Computed values

reaction RhO(chd)* → Rh(chd)* + O* on Rh(211), chd: 1,3-cyclohexadiene by harmonic transition-state theory on r2SCAN+rVV10//rev-vdW-DF2 (remark: the same calculation in rev-vdW-DF2 missed its lab check on barriers; an adsorbate's ring lies on the surface, and has nearly left its metal; the slab's lower magnetic state isn't used) → log10 k_fwd (s⁻¹) at 200 °C 11.5, log10 k_fwd (s⁻¹) at 300 °C 11.7, log10 k_fwd (s⁻¹) at 400 °C 11.9
the reaction Al(iPr-amd)Cl2* → Al(iPr-amd)Cl* + Cl* on Al-terminated NiAl(100), iPr-amd: N,N'-diisopropylacetamidinate by harmonic transition-state theory on RPBE//rev-vdW-DF2 → log10 k_fwd (s⁻¹) at 200 °C 9.8, log10 k_fwd (s⁻¹) at 300 °C 10.4, log10 k_fwd (s⁻¹) at 400 °C 10.8, log10(k_rev/s⁻¹) at 300 °C, per site at unit coverages 5.4, log10 of the reaction probability per gas-surface collision at 300 °C -9.6
AlH3Cl(a) → AlH2Cl(a) + H(a) on the Mo(110) facet by harmonic transition-state theory on optB88-vdW//rev-vdW-DF2 (remark: the same calculation in rev-vdW-DF2 missed its lab check on barriers; a bond is so stretched that an adsorbate may be little more than its pieces; the path may not begin at the reactant's pose; no saddle was found on the path) → log10 k_fwd (s⁻¹) at 200 °C 12.0, log10 k_fwd (s⁻¹) at 300 °C 12.1, log10 k_fwd (s⁻¹) at 400 °C 12.2
reaction Ir(Me-amd)(CO)2* → Ir(CO)2* + Me-amd* on Ir(111) precovered with 11.2 Al per nm², 1.61 nm² cell, Me-amd: N,N'-dimethylacetamidinate by harmonic transition-state theory on RPBE//rev-vdW-DF2 (remark: the surface itself rearranges; an adsorbed state may be short-lived; the search may have missed a lower arrangement of the layer; may be too fast, as any rise to the separated fragments isn't counted) → log10 k_fwd (s⁻¹) at 200 °C 12.8, log10 k_fwd (s⁻¹) at 300 °C 12.9, log10 k_fwd (s⁻¹) at 400 °C 12.9
decomposition of surface-bound (CH3)2NNH2 to surface-bound CH3N(CH2)NH2 and H on Ru(0001) with 2.9 coadsorbed CH2CHCH2 per nm², slab cell with a surface area of 1.02 nm² by harmonic transition-state theory on RPBE//rev-vdW-DF2 (remark: may be too fast, as any rise to the separated fragments isn't counted; the reactant is unbound in this method, so this means little) → log10 k_fwd (s⁻¹) at 200 °C 3.6, log10 k_fwd (s⁻¹) at 300 °C 5.2, log10 k_fwd (s⁻¹) at 400 °C 6.3